Computed values

YAlC (Cmcm)
functional: r2SCAN+rVV10
formation energy: -0.34 eV per atom

FrPb2Ta3O10 (Amm2, no. 38)
functional: r²SCAN
formation energy: -2.60 eV per atom

Ag2WO4 (Cc, no. 9)
functional: r²SCAN
formation energy: -1.37 eV per atom
measured: Ag2WO4 (phase not stated): formation enthalpy = -221.2 kcal/mol (298 K)

CuSi6P3 (Imm2, no. 44)
functional: r²SCAN
formation energy: -0.14 eV per atom